Simulation summary

CCCC* dissociation into CCC* and C* on the Al-terminated Al3Ta(110) surface | harmonic transition-state theory on RPBE//rev-vdW-DF2 | log10(k_1/s⁻¹), forward step, T = 200 °C -1.6 | log10(k_1/s⁻¹), forward step, T = 300 °C 1.1 | log10(k_1/s⁻¹), forward step, T = 400 °C 3.0 | common logarithm of the rate constant of the back reaction in s⁻¹ per site, at 300 °C and unit coverages -5.4
gas-phase abstraction Pt(CH3)2(cod) + OH → Pt(cyclo[CH2CH2CHCHCH2CHCHCH])(CH3)2 + H2O, cod: 1,5-cyclooctadiene | transition-state theory with Eckart tunneling on ωB97M-V//ωB97X-D3(BJ) (remark: not checked against measurements; overstated, as the saddle lies below the reactants) | log10 rate constant (cm3 molecule-1 s-1, 100 °C, high-P limit) -11.3 | log10 rate constant (cm3 molecule-1 s-1, 200 °C, high-P limit) -11.6 | log10 rate constant (cm3 molecule-1 s-1, 300 °C, high-P limit) -11.8 | log10 rate constant (cm3 molecule-1 s-1, 400 °C, high-P limit) -11.9
Mo in place of one Ru atom 0.8 Å below the stepped Ru(10-15) surface | BEEF-vdW on rescaled rev-vdW-DF2 geometries (remark: the same calculation in rev-vdW-DF2 missed its lab check on pure metals) | substitutional energy of Mo at the Ru site (μ_Mo and μ_Ru from the pure solids) -0.32 eV | seg. energy (ref. like site at depth 3.9 Å, negative favors this site) 0.03 eV
SiO2 in non-crystalline form, reaction Si-O + H2O → Si-OH + H-O of one molecule with one Si-O bond, single typical site: bond length 1.62 Å, Si under attack with 4 O neighbors, departing O with 2 Si neighbors and a bond angle of 128° | rev-vdW-DF2 on r²SCAN+rVV10 geometries (remark: barely checked against measurements; a learned potential made the glass; probably about 0.2 eV too low, to judge by coupled cluster on molecules) | TS energy (relative to the isolated molecule and bare glass) 1.08 eV | E_TS − E(lowest state of the molecule beside the bond) 1.35 eV